Calculated properties

When a neutral N vacancy (next to 1 Ca, 3 Y and 2 Zr) in CaY3Zr2N6 in C2/m (36-atom cell, from the pure elements) is calculated with r²SCAN, the defect formation enthalpy ΔHf is 4.2 eV.
When monoclinic Ba2V3O9 in P21 is calculated with r2SCAN+rVV10, the largest on-site spin moment is 0.767 Bohr magnetons.
When a neutral vacant iodine site in monoclinic Ba4Se2IBr in P2/m (32-atom cell) is calculated with r²SCAN, the mean outward NN displacement Δr around the defect is -0.115 Å and the largest atomic shift in the host crystal is 0.120 Å.
When orthorhombic Pt4NiAl2Co3 in Amm2 is calculated with PBEsol, the DOS within ~0.4 eV of EF is 0.944 states/eV per atom, the spin polarization near the Fermi level is -49.71 %, the VRH shear modulus G is 99.73 GPa, the E_Hill is 260.2 GPa, the maximum zone-centre vibrational frequency of the computational cell is 330.0 cm-1 and the largest on-site spin moment is 1.750 Bohr magnetons.
When BaCaF2 in R-3m is calculated with PBEsol, the VRH shear modulus G is 17.83 GPa, the E_Hill is 46.71 GPa, the elastic tensor component C11 is 65.67 GPa, the elastic tensor component C12 is 29.40 GPa, the elastic tensor component C13 is 27.20 GPa and the elastic tensor component C33 is 70.12 GPa.
When the tetragonal CaZn2GaAl(100) surface in I-4m2 (8.1 Å film) is calculated with HSE06 (remark: doubtful: it includes the strain energy of another functional's geometry), the surface energy σ is 1.0 J/m^2.
When a neutral Te vacancy (site 1 of 4) in Ge3STe2 in P1 (48-atom cell) is calculated with PBEsol, the mean outward NN displacement Δr around the defect is -0.670 Å and the largest atomic shift in the host crystal is 3.252 Å.
We ran r²SCAN on tetragonal PtAuCuIn in I-4m2 and found that its DOS within ~0.4 eV of EF is 0.297 states/eV per atom.
We ran r²SCAN on LaPt2Au2 in Immm and found that its E_form is -0.6 eV/atom.
We ran r²SCAN on an antimony dopant on a silicon site (next to 3 Co and 1 Ni) in rhombohedral Hf2CoNiSi2 in R3m (1 in 8) and found that its ΔE_sub is -0.3 eV.
We ran r2SCAN+SOC on rhombohedral BaRh2Zn in R-3m and found that its theoretical bandgap energy is 0.0 eV.
When the monoclinic SrRuPb2O6(001) surface in P21/c (12.4 Å film) is calculated with PBEsol+DMFT, the theoretical bandgap energy is 0.0 eV.
When orthorhombic WPd3 in Pmmn is calculated with PBEsol, the average volume per atom is 15 Å3/atom.
We ran r²SCAN on a neutral vacant manganese site in half-Heusler NiMnSb in F-43m (24-atom cell, from the pure elements) and found that its defect formation enthalpy ΔHf is 1.7 eV.
We ran HSEsol on Ni substituting for Pb (site 1 of 2) in Pb3O4 in Pbam (1 in 12) and found that its theoretical widest band gap in the vicinity of the Fermi level is 1.361 eV and its theoretical HOMO-LUMO energy gap ΔEHL is 1.361 eV. Experiment gives undoped Pb3O4 (red lead, P42/mbc) a band gap of 2.14 eV.
When the tetragonal TiPtPdAu(100) surface in I-4m2 (3.9 Å film) is calculated with r²SCAN, the surface energy σ is 1.8 J/m^2.